formula & space group & theory & result \\
\hline
ZnP$_{5}$S$_{3}$ & P$\bar{1}$ & r2SCAN+rVV10 & calculated Kane parameter E$_{p}$ for the transition across the lowest direct bandgap 2.78 eV \\
Ba$_{2}$(BH$_{4}$)As & R3m & r2SCAN & electronic dielectric permittivity ε$_{el}$ (r2SCAN meta-GGA) 5.33 \\